DFT-r2SCAN predicts that Sb_{S} (next to 1 S) in BaPd2S4 in No. 11 (site fraction 1/16) has a total magnetic moment per cell of 1 μB and a maximum spin magnetic moment on a single atom of 0.249 μB.